First-principles data

WMo2S5Te (No. 156), Se-for-Te substitution (Se_Te), 1 out of 7 / SevenNet-0 (machine-learned potential) (remark: doubtful: it includes the strain energy of another functional's geometry) / substitution energy E_sub -1.11 eV
ordered RuCl2.5I0.5 (No. 38), neutral interstitial Xe atom (Xe_i), 32-atom supercell / HSE06 hybrid DFT (remark: doubtful: the result may owe much to the strain of another method's geometry) / D(E) averaged from about 0.4 eV below to about 0.4 eV above EF 0.209 states/eV per atom
Sr2Pt2GaAl (No. 72) / PET-OMAD-S (machine-learned potential) / K0 55 GPa
La2Pt4InSi3 (No. 115), neutral Pt vacancy defect (v_Pt) (site 2 of 3), 30-atom host supercell, chemical potentials taken from the elemental phases / BEEF-vdW (remark: doubtful: it includes the strain energy of another functional's geometry) / formation energy 1.88 eV
Y2PtAl6Ge4 (No. 166), neutral Pt vacancy defect (v_Pt), 52-atom host supercell, chemical potentials taken from the elemental phases / PET-OMat-S (machine-learned potential) / formation energy 4.23 eV
Ba5La3S8 (No. 166) / BLYP / D(E) averaged from about 0.4 eV below to about 0.4 eV above EF 0.364 states/eV per atom
USiS (No. 129), Ta-for-U substitution (Ta_U), 1 out of 8 / HSE06 hybrid DFT / total spin magnetic moment of the cell 14.97 μ_B / largest atomic spin magnetic moment 1.914 μ_B
MgAl2O4 spinel (No. 227), Ge-for-Al substitution (Ge_Al), 1 out of 16 / evGW0@r²SCAN / calculated widest band gap in the vicinity of the Fermi level 4.481 eV / calculated highest occupied to lowest unoccupied eigenvalue gap 2.398 eV
W2MoVS8 (No. 44), As-for-S substitution (As_S) (site 3 of 4), 1 out of 16 / r2SCAN meta-GGA / D(E) averaged from about 0.4 eV below to about 0.4 eV above EF 0.414 states/eV per atom
Hf5GaSb3 (No. 193), Al-for-Ga substitution (Al_Ga), 1 out of 4 / DFT (PBEsol) / substitution energy E_sub 0.69 eV
Z phase (NbCrN), Ta-for-Nb substitution (Ta_Nb), 1 out of 8 / DFT (PBEsol) / D(E) averaged from about 0.4 eV below to about 0.4 eV above EF 0.388 states/eV per atom
Al2Se3 (No. 109), In-for-Al substitution (In_Al), 1 out of 16 / HISS / calculated widest band gap in the vicinity of the Fermi level 3.669 eV / calculated highest occupied to lowest unoccupied eigenvalue gap 3.669 eV [expt.: undoped Al2Se3 (α): band gap = 3.1 eV]
Pt3Ag (No. 12), neutral Ag-on-Pt antisite defect (Ag_Pt) (next to 3 Ag and 9 Pt), 36-atom supercell, Ag-rich conditions / MACE-MPA-0 (machine-learned potential) / formation energy 0.22 eV
Ta2NbW3(010) surface (No. 65), slab thickness = 6.8 Å / DFT (PBEsol) / D(E) averaged from about 0.2 eV below to about 0.2 eV above EF 0.964 states/eV per atom
Ti5MoZn4 (No. 123) / HISS / D(E) averaged from about 0.2 eV below to about 0.2 eV above EF 0.473 states/eV per atom
La2Au3AgAl4 (No. 21), Pb-for-Al substitution (Pb_Al) (site 2 of 3), 1 out of 12 / r2SCAN meta-GGA / D(E) averaged from about 0.4 eV below to about 0.4 eV above EF 0.481 states/eV per atom